PBE0-D3(BJ)//ωB97X-D3(BJ) run on the gas-phase dissociative electron attachment e⁻ + Sn(NMe2) → Sn + NMe2⁻ (remark: not checked against measurements; an atom's spin-orbit lowering may be too small) finished: thermochemical threshold at 0 K = 2.05 eV
r²SCAN-D4//ωB97X-D3(BJ) run on the gas-phase dissociative ionization e⁻ + GaH2(NHtBu) → GaH2⁺ + NHtBu + 2 e⁻ (remark: not checked against measurements) finished: thermochemical threshold at 0 K = 10.68 eV